Crystal & System & Functional & Result \\
\hline
saddle point for the gas-phase VCl$_4$ + N$_2$H$_4$ → V(NH$_2$NH)Cl$_3$ + HCl protonolysis reaction & S = 1/2 pathway & ωB97X-D3(BJ) & magnitude of the imaginary frequency 184 cm-1; Cl-H distance (additional bond between the two reactants) 2.20 Å; Cl-H Mayer bond order (additional bond between the two reactants) 0.17; total Hirshfeld charge on the first reactant's atoms -0.43 e; net spin population on the first reactant's atoms 1.01 \\
saddle point for the gas-phase GaHF$_2$ + SiH$_4$ → GaH$_2$F + SiH$_3$F ligand-exchange reaction & S = 0 pathway & ωB97X-D3(BJ) & magnitude of the imaginary frequency 312 cm-1; Ga-Si distance (additional bond between the two reactants) 2.80 Å; Ga-Si Mayer bond order (additional bond between the two reactants) 0.20; total Hirshfeld charge on the first reactant's atoms -0.04 e \\
transition state of the gas-phase ligand exchange MoO2I2 + Al(N(CH3)2)3 → MoO2(N(CH3)2)I + Al(N(CH3)2)2I & singlet pathway, elementary step 2 of 2 & ωB97X-D3(BJ) & magnitude of the imaginary frequency 53 cm-1; total Hirshfeld charge on the first reactant's atoms -0.02 e \\
saddle point for the gas-phase Hf(NH$_2$)I$_3$ + NH$_3$ → Hf(NH$_2$)$_2$I$_2$ + HI protonolysis reaction & S = 0 pathway & ωB97X-D3(BJ) & magnitude of the imaginary frequency 89 cm-1; total Hirshfeld charge on the first reactant's atoms 0.02 e \\
the transition state of the gas-phase protolysis MoO2Cl2 + CH3SH → MoO2(CH3S)Cl + HCl & singlet path & ωB97X-D3(BJ) & magnitude of the imaginary frequency 365 cm-1; total Hirshfeld charge on the first reactant's atoms -0.10 e \\
TS of the Zn(CH$_2$)(CH$_3$) + OH abstraction channel in the gas-phase reaction of O atoms with Zn(CH$_3$)$_2$ & along the triplet reaction coordinate & ωB97X-D3(BJ) & magnitude of the imaginary frequency 1530 cm-1; Zn-O distance (additional bond between the two reactants) 1.82 Å; Zn-O Mayer bond order (additional bond between the two reactants) 0.88; C-O distance (additional bond between the two reactants) 2.40 Å; C-O Mayer bond order (additional bond between the two reactants) 0.14; total Hirshfeld charge on the first reactant's atoms 0.38 e \\
the transition state of the gas-phase abstraction Ru(cod)(CO)3 + NH2 → Ru(cyclo[CH2CH2CHCHCH2CHCHCH])(CO)3 + NH3 & doublet path; cod: 1,5-cyclooctadiene & ωB97X-D3(BJ) & magnitude of the imaginary frequency 1420 cm-1; total Hirshfeld charge on the first reactant's atoms 0.08 e; net spin population on the first reactant's atoms 0.41 \\
the transition state of the gas-phase insertion W(CH3)6 + SiF2 → W(SiF2CH3)(CH3)5 & singlet path & ωB97X-V & magnitude of the imaginary frequency 96 cm-1; total Hirshfeld charge on the first reactant's atoms 0.02 e \\
transition state for the oxidative addition reaction Mo(C$_6$H$_6$)(CO)$_2$ + CH$_4$ → MoH(C$_6$H$_6$)(CH$_3$)(CO)$_2$ in the gas phase & S = 0 pathway & ωB97X-D3(BJ) & magnitude of the imaginary frequency 838 cm-1; C-H distance (additional bond between the two reactants) 1.96 Å; C-H Mayer bond order (additional bond between the two reactants) 0.13; total Hirshfeld charge on the first reactant's atoms 0.13 e \\
saddle point for the gas-phase SiH(OCH$_3$)$_3$ + AlH$_3$ → SiH$_2$(OCH$_3$)$_2$ + AlH$_2$(CH$_3$O) ligand-exchange reaction & S = 0 pathway & ωB97X-D3(BJ) & magnitude of the imaginary frequency 75 cm-1; Si-Al distance (additional bond between the two reactants) 2.85 Å; Si-Al Mayer bond order (additional bond between the two reactants) 0.16; total Hirshfeld charge on the first reactant's atoms -0.03 e \\
transition state for the insertion reaction Nb(CH$_3$)$_3$Cl$_2$ + SiF$_2$ → Nb(SiF$_2$CH$_3$)(CH$_3$)$_2$Cl$_2$ in the gas phase & S = 0 pathway & ωB97X-D3(BJ) & magnitude of the imaginary frequency 58 cm-1; total Hirshfeld charge on the first reactant's atoms 0.03 e \\
transition state of the gas-phase protolysis SiH(N(CH3)2)3 + HCOOH → Si(N(CH3)2)3(OCHO) + H2 & S = 0 pathway & ωB97X-D3(BJ) & magnitude of the imaginary frequency 412 cm-1; total Hirshfeld charge on the first reactant's atoms -0.11 e \\